DFT results

crystal, functional, remark, work of separation [J/m²]
(11-24) symmetric tilt boundary about the [1-100] axis in hexagonal close-packed Ru, RPBE, not checked against measurements, 4.22